Calculated properties

HSE06 on r2SCAN geometries run on amorphous InGaZnO4 of low density (5.24 g/cm³), H atom (of a hydroxyl; nearest O at 0.997 and 1.76 Å; its O has Ga at 1.86 Å (which has 4 O), Ga at 1.93 Å (4 O)) at interstitial H (charge +1; as a hydroxyl; nearest metals Ga at 2.4 Å, Ga at 2.5 Å, Zn at 2.9 Å, Zn at 3.1 Å and Ga at 3.2 Å) (remark: such values missed their lab check, which had only other elements; a learned potential made the glass) finished: ²H C_Q = 0.202 MHz, quadrupole asymmetry parameter η = 0.14